Calculated properties

[r2SCAN+rVV10] a-Zr₂Al₂O₇, reaction Al-O + HCl → Al-Cl + H-O of one molecule with one Al-O bond, product, typical Al–O bond of 1.81 Å, attacked Al: 5 O, leaving O: 1 Al, 2 Zr at 101°, 125° to the bond (remark: a learned potential made the glass; other bonds change too; the molecule falls apart with no barrier; the attacked bond doesn't fully break): interatomic distance from the attacked Al center to the leaving-group O = 1.87 Å, Al–Cl_mol distance at the attacked Al = 2.47 Å, distance between the Cl of the molecule and the transferred H = 2.32 Å, separation between the departing oxygen and the hydrogen being transferred = 0.97 Å
[r2SCAN+rVV10] a-Al₃O₃N, reaction Al-O + HCl → Al-Cl + H-O of one molecule with one Al-O bond, at one 1.83 Å bond picked as typical, with the attacked Al bonded to 4 O and 1 N, and the leaving O to 3 Al at angles of 114° and 129° to the bond, in the product (remark: a learned potential made the glass; other bonds change too; the molecule falls apart with no barrier; the attacked bond doesn't fully break): interatomic distance from the attacked Al center to the leaving-group O = 2.08 Å, Al–Cl_mol distance at the attacked Al = 2.77 Å, distance between the Cl of the molecule and the transferred H = 1.92 Å, separation between the departing oxygen and the hydrogen being transferred = 1.00 Å